Simulation summary

[B3LYP-D4/C-PCM with 12 explicit outer waters] aqueous-phase [Ga(C₆H₅O₇)(OH)(H₂O)₂]−, octahedral, singlet, ligand bound by 1 alcohol O and 2 carboxyl O, protonated at carboxyl O; ligand, in any protonation state: citrate: mean bond length from Ga to the ligand's alcohol O = 1.971 Å, mean length of the Ga–O bonds to the ligand's carboxyl donors = 2.029 Å, average Ga–O distance to the hydroxo ligands = 1.909 Å, average gallium–water bond length = 2.022 Å, total number of HBs donated to the outer solvating waters = 5, number of solute–outer water hydrogen bonds with the solute as acceptor = 10